First-principles data

DFT-r2SCAN gives ScRuAs (space group No. 46) a ħω_p of 2.71 eV, an RMS Fermi velocity of 3.65 ×10⁵ m/s, a figure of merit ρ$_{0λ}$ of 26.8 ×10⁻¹⁶ Ω m², a lowest plasma frequency ω$_p$ of 0.97 eV, a maximum Drude plasma frequency of 4.41 eV and a ρ$_{0λ}$ along the best axis of 10.8 ×10⁻¹⁶ Ω m². DFT-r2SCAN gives CuSi$_3$P$_4$ (space group No. 42) a ħω_p of 3.79 eV, an RMS Fermi velocity of 7.33 ×10⁵ m/s, a figure of merit ρ$_{0λ}$ of 27.4 ×10⁻¹⁶ Ω m², a lowest plasma frequency ω$_p$ of 1.66 eV, a maximum Drude plasma frequency of 6.09 eV and a ρ$_{0λ}$ along the best axis of 11.5 ×10⁻¹⁶ Ω m². DFT-r2SCAN gives Co2AuS4 (space group Fd-3m) a ħω_p of 2.81 eV, an RMS Fermi velocity of 3.30 ×10⁵ m/s and a figure of merit ρ$_{0λ}$ of 21.4 ×10⁻¹⁶ Ω m². DFT-r2SCAN predicts that HfZr$_2$Ru$_5$B$_2$ (space group No. 127) has a ħω_p of 3.38 eV, an RMS Fermi velocity of 3.38 ×10⁵ m/s, a figure of merit ρ$_{0λ}$ of 16.1 ×10⁻¹⁶ Ω m², a lowest plasma frequency ω$_p$ of 3.33 eV, a maximum Drude plasma frequency of 3.48 eV and a ρ$_{0λ}$ along the best axis of 14.1 ×10⁻¹⁶ Ω m².